Within r²SCAN+rVV10, InNbO3 (R-3, #148) is found to have an enthalpy of formation of -2.3 eV atom⁻¹.
Within HSE06 hybrid DFT, the (10-11) facet of BaBi2O6 (P-31m, #162) (thickness t = 11.1 Å) is found to have a VBM depth below vacuum of 7.9 eV.